First-principles data

Formula	Theory	Segregation energy E$_{seg}$ from the bulk [eV]	Shift in the Schottky barrier for electrons [eV]	Excess volume introduced by the dopant [Å3]
Sb for Ge in plane 5 (site 3, with 2 Ge and 2 Si as neighbours) at a contact of amorphous Ti0.50(Si,Ge)0.50 on Si0.5Ge0.5, sample 2	r2SCAN (VASP, relaxed, force limit: 0.015, spin orbit: False)	-0.256	-0.665	9.55
In for Si in the film (site 1, with 3 Ti and 3 Si as neighbours) at a contact of amorphous Ti0.50Si0.50 on Si, sample 13	r2SCAN (VASP, relaxed, spin orbit: False)	-1.15	0.0695	5.91
substitutional sulfur impurity at the Si$_{0.5}$Ge$_{0.5}$/amorphous Ti$_{0.50}$(Si,Ge)0.50 junction (sample 2, atomic plane 1, germanium site 3, adjacent to 3 titanium, 2 germanium and 1 silicon atoms)	r2SCAN (VASP, relaxed, force limit: 0.01)	-2.08	0.103	4.40